Computed values

FeCo$_3$PtNi$_3$ (space group #115) / DFT (r2SCAN) / density of states within about 0.4 eV of the Fermi level 0.785 states/eV per atom / spin polarisation near the Fermi level -65.32 % / largest spin moment on one atom 2.987 μB
Au$_2$CuSn$_3$ (space group #164) / rSCAN / density of states within about 0.4 eV of the Fermi level 0.332 states/eV per atom
HfNi4As2 (space group P42/mnm) / DFT (PBEsol) / density of states within about 0.4 eV of the Fermi level 0.720 states/eV per atom
MoO$_2$ (space group #227) / r2SCAN+rVV10 / density of states within about 0.4 eV of the Fermi level 0.655 states/eV per atom